Simulation summary

## Zr4Ti4Zn4Ga3Si (I222)
GGA-PBEsol results
DOS near EF (about ±0.4 eV): 0.747 states/eV per atom
ZrTiZnGa–ZrTiZnSi mixing energy (I-4m2 endmembers as reference): -2.943 meV atom⁻¹

## MgLaZnIn (F-43m)
GGA-PBEsol results
cell volume per atom: 23.7 Å³ per atom